Computed values

According to PET-OMAD-S (machine-learned potential), Hf2TlC MAX phase (-1.5% uniaxial strain parallel to [0001]) has a strain-induced change in total energy of 2.788 meV atom⁻¹ and an applied uniaxial stress (σ > 0 for tension) of -3.392 GPa.